DFT results

Ti migration by the interstitial mechanism in TaC (Fm-3m) was studied in RPBE on r2SCAN geometries (remark: not checked against measurements), where its migration barrier in all three dimensions equals 0.64 eV and its dissolution energy of Ti at the rate-limiting saddle point (reference: bulk titanium) equals 9.45 eV.

diffusion of the Co self-interstitial along the Σ5 (310)[001] symmetric tilt grain boundary in fluorite CoSi2 was studied in RPBE (remark: not checked against measurements), where its barrier height for diffusive migration along [001] equals 2.04 eV, its barrier height for diffusive migration along [1-30] equals 2.04 eV, its excess migration barrier over bulk for the easiest direction equals -0.29 eV and its migration barrier in the easiest direction minus the bulk's, plus the segregation energy equals -0.56 eV.